Simulation summary

double perovskite Ba2NiMoO6 (Fm-3m), gap: HSE06, wavelength: 250, period: 100, width: 30, height: 150; Meep, on r2SCAN+U with the gap of HSE06; wire-grid ER (250 nm) 43.7 dB; optical transmittance of the wire grid at a wavelength of 250 nm 34 %